DFT results

rhombohedral AuPt8Ba3 (R3m) / DFT (r2SCAN) / number of electrons in occupied 5p states per Ba atom: 6.0 / barycentre of the filled part of the Ba 5p band referenced to the Fermi energy: -12.80 eV / number of electrons in occupied 5d states per Pt atom: 9.1 / barycentre of the filled part of the Pt 5d band referenced to the Fermi energy: -2.71 eV / number of electrons in occupied 5d states per Au atom: 9.8 / barycentre of the filled part of the Au 5d band referenced to the Fermi energy: -3.26 eV
trigonal Ni2BaRb3F9 (P-3m1) / r2SCAN+U / number of electrons in occupied 2p states per F atom: 5.8 / DOS-weighted average of E − E_VBM over occupied F 2p states: -2.12 eV
tetragonal InAuRhMg (P4mm) / DFT (r2SCAN) / number of electrons in occupied 5p states per In atom: 2.3 / barycentre of the filled part of the In 5p band referenced to the Fermi energy: -4.02 eV
SrCdAsI (R-3m) / r2SCAN+rVV10 / number of electrons in occupied 4d states per Cd atom: 10 / DOS-weighted average of E − E_VBM over occupied Cd 4d states: -8.50 eV / number of electrons in occupied 4s states per As atom: 1.8 / DOS-weighted average of E − E_VBM over occupied As 4s states: -10.23 eV / number of electrons in occupied 4p states per As atom: 4.8 / DOS-weighted average of E − E_VBM over occupied As 4p states: -1.90 eV
monoclinic Np2MnNa3N6 (C2/m) / DFT (r2SCAN) / number of electrons in occupied 2p states per N atom: 3.9 / DOS-weighted average of E − E_VBM over occupied N 2p states: -2.67 eV
rhombohedral Sr3RaI8 (R-3m) / r2SCAN+rVV10 / number of electrons in occupied 5p states per I atom: 5.7 / DOS-weighted average of E − E_VBM over occupied I 5p states: -1.16 eV
Ba2CoRhO6 (I4/mmm) / r2SCAN+U / number of electrons in occupied 2p states per O atom: 5.1 / barycentre of the filled part of the O 2p band referenced to the Fermi energy: -2.87 eV
monoclinic PbNaRbSe2 (C2/m) / r2SCAN+rVV10 / number of electrons in occupied 4p states per Rb atom: 6.0 / DOS-weighted average of E − E_VBM over occupied Rb 4p states: -11.12 eV / number of electrons in occupied 6s states per Pb atom: 1.9 / DOS-weighted average of E − E_VBM over occupied Pb 6s states: -7.20 eV / number of electrons in occupied 6p states per Pb atom: 1.7 / number of electrons in occupied 4p states per Se atom: 5.0
tetragonal TaNiO4 (I41md) / r2SCAN+U / number of electrons in occupied 3d states per Ni atom: 8.0 / DOS-weighted average of E − E_VBM over occupied Ni 3d states: -3.29 eV / number of electrons in occupied 5d states per Ta atom: 2.3 / DOS-weighted average of E − E_VBM over occupied Ta 5d states: -4.17 eV / number of electrons in occupied 2p states per O atom: 4.9 / DOS-weighted average of E − E_VBM over occupied O 2p states: -2.92 eV
hexagonal Sn2Zn3Pt2 (P63/mmc) / DFT (r2SCAN) / number of electrons in occupied 5p states per Sn atom: 2.9 / barycentre of the filled part of the Sn 5p band referenced to the Fermi energy: -3.64 eV
MgPt7As2 (I4/mmm) / DFT (r2SCAN) / number of electrons in occupied 5d states per Pt atom: 9.0 / barycentre of the filled part of the Pt 5d band referenced to the Fermi energy: -3.39 eV / number of electrons in occupied 4s states per As atom: 1.6 / barycentre of the filled part of the As 4s band referenced to the Fermi energy: -12.58 eV / number of electrons in occupied 4p states per As atom: 3.4 / barycentre of the filled part of the As 4p band referenced to the Fermi energy: -5.69 eV
tetragonal Ga2ZnRh4Fe (P4/mmm) / DFT (r2SCAN) / number of electrons in occupied 4s states per Ga atom: 1.2 / barycentre of the filled part of the Ga 4s band referenced to the Fermi energy: -7.59 eV / number of electrons in occupied 4p states per Ga atom: 2.3 / barycentre of the filled part of the Ga 4p band referenced to the Fermi energy: -4.15 eV
monoclinic Bi2Au2Na3K (Pm) / r2SCAN+rVV10 / number of electrons in occupied 6p states per Bi atom: 4.2 / DOS-weighted average of E − E_VBM over occupied Bi 6p states: -1.58 eV
hexagonal Al3CoMg3Si2 (P-62m) / DFT (r2SCAN) / number of electrons in occupied 3d states per Co atom: 8.2 / barycentre of the filled part of the Co 3d band referenced to the Fermi energy: -1.44 eV / number of electrons in occupied 3p states per Al atom: 2.5 / barycentre of the filled part of the Al 3p band referenced to the Fermi energy: -3.79 eV / number of electrons in occupied 3p states per Si atom: 3.6 / barycentre of the filled part of the Si 3p band referenced to the Fermi energy: -2.95 eV
triclinic Bi24B2O39 (P1) / DFT (r2SCAN) / number of electrons in occupied 2p states per O atom: 5.0 / DOS-weighted average of E − E_VBM over occupied O 2p states: -2.56 eV
HfO2 (C2/m) / DFT (r2SCAN) / number of electrons in occupied 5d states per Hf atom: 1.7 / DOS-weighted average of E − E_VBM over occupied Hf 5d states: -2.96 eV / number of electrons in occupied 2p states per O atom: 4.9 / DOS-weighted average of E − E_VBM over occupied O 2p states: -1.99 eV
tetragonal Ag3ZrMg2 (P4/mmm) / DFT (r2SCAN) / number of electrons in occupied 4d states per Zr atom: 3.2 / barycentre of the filled part of the Zr 4d band referenced to the Fermi energy: -1.65 eV / number of electrons in occupied 4d states per Ag atom: 9.8 / barycentre of the filled part of the Ag 4d band referenced to the Fermi energy: -5.27 eV
orthorhombic Fe4Zr3Ge4 (Immm) / DFT (r2SCAN) / number of electrons in occupied 4d states per Zr atom: 3.2 / barycentre of the filled part of the Zr 4d band referenced to the Fermi energy: -2.46 eV / number of electrons in occupied 3d states per Fe atom: 6.8 / barycentre of the filled part of the Fe 3d band referenced to the Fermi energy: -2.59 eV / number of electrons in occupied 4s states per Ge atom: 1.4 / barycentre of the filled part of the Ge 4s band referenced to the Fermi energy: -9.61 eV
tetragonal Al6ZnTi (P4/mmm) / DFT (r2SCAN) / number of electrons in occupied 3d states per Ti atom: 3.2 / barycentre of the filled part of the Ti 3d band referenced to the Fermi energy: -1.53 eV / number of electrons in occupied 3d states per Zn atom: 9.9 / barycentre of the filled part of the Zn 3d band referenced to the Fermi energy: -7.86 eV / number of electrons in occupied 3p states per Al atom: 2.3 / barycentre of the filled part of the Al 3p band referenced to the Fermi energy: -4.06 eV
MnGeO (P1) / DFT (r2SCAN) / number of electrons in occupied 2p states per O atom: 5.1 / barycentre of the filled part of the O 2p band referenced to the Fermi energy: -5.07 eV
monoclinic RhCoTa2Ge2 (Pm) / DFT (r2SCAN) / number of electrons in occupied 5d states per Ta atom: 3.9 / DOS-weighted average of E − E_VBM over occupied Ta 5d states: -2.30 eV / number of electrons in occupied 3d states per Co atom: 7.9 / DOS-weighted average of E − E_VBM over occupied Co 3d states: -1.86 eV / number of electrons in occupied 4d states per Rh atom: 8.2 / DOS-weighted average of E − E_VBM over occupied Rh 4d states: -3.28 eV
monoclinic MnKP4O12 (C2/m) / r2SCAN+U / number of electrons in occupied 3p states per K atom: 6.0 / DOS-weighted average of E − E_VBM over occupied K 3p states: -10.67 eV / number of electrons in occupied 3d states per Mn atom: 4.8 / DOS-weighted average of E − E_VBM over occupied Mn 3d states: -3.42 eV / number of electrons in occupied 3p states per P atom: 1.1 / DOS-weighted average of E − E_VBM over occupied P 3p states: -6.09 eV
triclinic VSnBaF6 (P1) / r2SCAN+U / number of electrons in occupied 5p states per Ba atom: 5.9 / DOS-weighted average of E − E_VBM over occupied Ba 5p states: -13.46 eV / number of electrons in occupied 5s states per Sn atom: 1.7 / DOS-weighted average of E − E_VBM over occupied Sn 5s states: -5.69 eV / number of electrons in occupied 5p states per Sn atom: 0.8 / DOS-weighted average of E − E_VBM over occupied Sn 5p states: -6.09 eV
tetragonal Ga4RhNi3Ca2 (P-4m2) / DFT (r2SCAN) / number of electrons in occupied 3d states per Ni atom: 8.9 / barycentre of the filled part of the Ni 3d band referenced to the Fermi energy: -1.85 eV / number of electrons in occupied 4d states per Rh atom: 8.5 / barycentre of the filled part of the Rh 4d band referenced to the Fermi energy: -2.57 eV / number of electrons in occupied 4s states per Ga atom: 1.3 / barycentre of the filled part of the Ga 4s band referenced to the Fermi energy: -6.65 eV
cubic RhFeMnSi (F-43m) / DFT (r2SCAN) / number of electrons in occupied 3p states per Si atom: 3.0 / barycentre of the filled part of the Si 3p band referenced to the Fermi energy: -4.71 eV
tetragonal K2AsOF5 (I4mm) / DFT (r2SCAN) / number of electrons in occupied 3p states per K atom: 6.0 / DOS-weighted average of E − E_VBM over occupied K 3p states: -11.03 eV / number of electrons in occupied 4s states per As atom: 0.6 / DOS-weighted average of E − E_VBM over occupied As 4s states: -9.67 eV / number of electrons in occupied 4p states per As atom: 1.0 / DOS-weighted average of E − E_VBM over occupied As 4p states: -5.97 eV
hexagonal RhThP (P63/mmc) / DFT (r2SCAN) / number of electrons in occupied 3p states per P atom: 3.6 / barycentre of the filled part of the P 3p band referenced to the Fermi energy: -3.97 eV
tetragonal ZnPt2Sc2 (P4/mbm) / DFT (r2SCAN) / number of electrons in occupied 3d states per Sc atom: 1.9 / barycentre of the filled part of the Sc 3d band referenced to the Fermi energy: -2.83 eV / number of electrons in occupied 5d states per Pt atom: 9.1 / barycentre of the filled part of the Pt 5d band referenced to the Fermi energy: -3.78 eV / number of electrons in occupied 3d states per Zn atom: 10 / barycentre of the filled part of the Zn 3d band referenced to the Fermi energy: -7.36 eV
hexagonal Ce2KN3 (P63/mmc) / DFT (r2SCAN) / number of electrons in occupied 3p states per K atom: 6.0 / DOS-weighted average of E − E_VBM over occupied K 3p states: -13.97 eV / number of electrons in occupied 5d states per Ce atom: 1.8 / DOS-weighted average of E − E_VBM over occupied Ce 5d states: -1.95 eV / number of electrons in occupied 4f states per Ce atom: 0.9 / DOS-weighted average of E − E_VBM over occupied Ce 4f states: -0.79 eV
monoclinic AuSiAs (C2) / DFT (r2SCAN) / number of electrons in occupied 4p states per As atom: 3.5 / DOS-weighted average of E − E_VBM over occupied As 4p states: -3.61 eV
arsenopyrite-type FeAsTe / DFT (r2SCAN) / number of electrons in occupied 3d states per Fe atom: 7.1 / DOS-weighted average of E − E_VBM over occupied Fe 3d states: -1.25 eV / number of electrons in occupied 4s states per As atom: 1.7 / DOS-weighted average of E − E_VBM over occupied As 4s states: -10.86 eV / number of electrons in occupied 4p states per As atom: 3.5 / DOS-weighted average of E − E_VBM over occupied As 4p states: -3.30 eV
monoclinic Sn2Ba3Ge4 (C2/m) / DFT (r2SCAN) / number of electrons in occupied 4s states per Ge atom: 1.6 / barycentre of the filled part of the Ge 4s band referenced to the Fermi energy: -8.58 eV / number of electrons in occupied 4p states per Ge atom: 3.1 / barycentre of the filled part of the Ge 4p band referenced to the Fermi energy: -2.91 eV